First-principles data

GaIn₂Te₃ (space group P3̄m1), -1% biaxial strain parallel to (0001)
functional: optB86b-vdW
density of states within about 0.2 eV of the Fermi level: 0.395 states/eV per atom

SnCaBa₂Te₄ (space group P2/m), in the unit cell of Sr₂CaSnTe₄
functional: PBEsol
calculated smallest direct gap: 1.398 eV

AlCuBaSi₂ (space group I4̄m2), +0.8% strain applied along the [001] axis
functional: PBEsol
volume: 19.3 Å³ per atom

KIBr₂ (space group P6₃/mmc)
functional: MACE-MPA-0 (machine-learned potential)
volume: 51.1 Å³ per atom

La₂AsTe (space group R3̄m)
functional: LDA
lowest optical phonon at the zone centre (negative if imaginary): 104.6 cm⁻¹

GdSbO₄ (space group P2/c)
functional: HSE06
calculated band gap: 4.27 eV

CuIrMg₄ (space group I422)
functional: PBEsol
energy of formation: -0.24 eV per atom

ZrIn₂ZnN₄ (space group I4̄)
functional: HSE06
remark: without LO-TO splitting
top optical phonon: 700 cm⁻¹